[GGA-PBEsol] Ba4N2ClI in C2/m (remark: doubtful: it relaxed to a cell whose proportions differ from the given one's by over 8%): CBM effective mass = 0.55 m0
[r²SCAN] HgCdSSe in P3m1, No. 156, (11-20) surface, film thickness 4.2 Å: ionization potential (IP) = 5.9 eV
[vdW-DF-cx] ZnAgRbSe2 in C2/m, No. 12, lead substituting for silver, 1 of 6 replaced (remark: doubtful: it includes the strain energy of another functional's geometry): ΔE_sub = 0.8 eV
[r²SCAN] inverse spinel nickel ferrite in Imma, No. 74, gold substituting for nickel, 1 of 4 replaced: b lattice parameter = 5.963 Å, c-axis length = 8.590 Å, average nearest-neighbor distance at the 6-coordinate dopant site = 2.232 Å
[r²SCAN+D3(BJ)-ATM] SnTaZr2Se8 in Pm, No. 6, atomically thin sheet, 1L nanosheet: vacuum work function = 5.5 eV
[r²SCAN] Cd5Se3Te2 in I-4m2, No. 119, (100) surface, film thickness 8.8 Å: electron affinity χ = 4.1 eV
[GAM] NiCoMo2 in P4/mmm, No. 123, neutral antisite cobalt on the molybdenum sublattice, pure-element reservoirs, 32-atom supercell (remark: doubtful: it includes the strain energy of another functional's geometry): formation energy = 0.2 eV
[HISS] Pd3RuSc4 in P4/mmm, No. 123, (110) surface, film thickness 11.3 Å (remark: doubtful): DOS within ~0.2 eV of E_F = 0.504 states/eV per atom
[HSE] CuUP2 in I4/mmm, No. 139: DOS within ~0.4 eV of E_F = 0.327 states/eV per atom, spin polarization near the Fermi level = 45.61 %, maximum local spin moment = 1.950 Bohr magnetons
[HSEsol] GaZn2Y3, (110) thin film, approximately 8 Å thick, with Al on the outermost Ga sites: vacuum work function = 3.8 eV
[GGA-PBEsol] Ti4CoBi2 in I4/mcm, (101) surface, 10.9 Å film: vacuum work function = 3.8 eV
[WC] Al2Ga2ZnMgO8 in Imm2, No. 44, neutral antisite magnesium on the gallium sublattice, pure-element reservoirs, 28-atom supercell (remark: doubtful: it includes the strain energy of another functional's geometry): formation energy = 0.5 eV
[HSE] Sn6GaIn8 in R-3, No. 148: DOS within ~0.4 eV of E_F = 0.402 states/eV per atom
[DD-RSH-CAM] alpha-nickel molybdate, zinc substituting for nickel (site 2 of 2), 1 of 4 replaced: theoretical largest gap near E_F = 4.806 eV, theoretical occupied-unoccupied gap = 4.806 eV, total spin magnetic moment of the cell = 6 Bohr magnetons, maximum local spin moment = 1.818 Bohr magnetons; vs expt.: undoped NiMoO4 (C2/m): band gap 2.2 eV
[r²SCAN+rVV10] TaSe2 in P-6m2: DOS within ~0.4 eV of E_F = 0.636 states/eV per atom
[r²SCAN+D3(BJ)-ATM] GaInScN3 in Cm, No. 8, neutral gallium self-interstitial, pure-element reservoirs, 36-atom supercell: formation energy = 4.7 eV
[WC] ilmenite nickel titanate, phosphorus substituting for titanium, 1 of 8 replaced (remark: not the ground state; doubtful: it includes the strain energy of another functional's geometry): ΔE_sub = 4.6 eV
[HSE] Co5PdNi6 in Cmmm, (010) surface, 15.7 Å film: vacuum work function = 4.4 eV
[HSE] Al2ZnSiN4 in I-42m, No. 121: mean atomic volume = 10 Å3/atom
[HSE] Zn3Cd5S7Te in Cm, No. 8, neutral cadmium monovacancy (site 2 of 3), pure-element reservoirs, 32-atom supercell (remark: doubtful: it includes the strain energy of another functional's geometry): formation energy = 3.9 eV
[r²SCAN] Sn2NiAuPd in P3m1, No. 156, (11-20) surface, film thickness 6.6 Å (remark: doubtful): DOS within ~0.2 eV of E_F = 0.434 states/eV per atom
[r²SCAN+rVV10] Rh5NiMg5P in P1, No. 1, two solute atoms far from each other: DOS within ~0.4 eV of E_F = 0.290 states/eV per atom
[SevenNet-0 (machine-learned potential)] Pb4GeSe5 in I4, No. 79: frequency of the lowest Γ-point optical mode (negative values denote imaginary frequencies) = -34.62 1/cm
[r²SCAN] chalcopyrite ZnSiSb2, (110) surface, film thickness 8.5 Å: theoretical E_g (direct) = 0.630 eV